Simulation summary

We ran DFT-HSE06 on interstitial H (charge 0; as H on metal; nearest metals Zn at 1.7 Å, In at 2.4 Å, Zn at 2.7 Å, Zn at 3.0 Å and Zn at 3.8 Å) in low-density a-InGaZnO4 model with ρ = 5.53 g·cm⁻³ (remark: not checked against measurements; a learned potential made the glass; the structure isn't a minimum in HSE06) and found that its formation energy of this charge state above the mean of its two neighbours, positive if never stable, hydride only at -1 is 2.20 eV.
When an O vacancy (charge +1; the missing O was bonded to 1 Ga and 3 Zn; nearest metals Zn at 1.4 Å, Ga at 1.6 Å, Ga at 3.2 Å, Zn at 3.2 Å and Ga at 3.6 Å) in amorphous In-Ga-Zn-O (In:Ga:Zn = 1:3:2) is calculated with DFT-HSE06 (remark: not checked against measurements; a learned potential made the glass), the energy measured from the midpoint of the two neighbouring charge states' energies (never thermodynamically stable if positive) is 1.10 eV.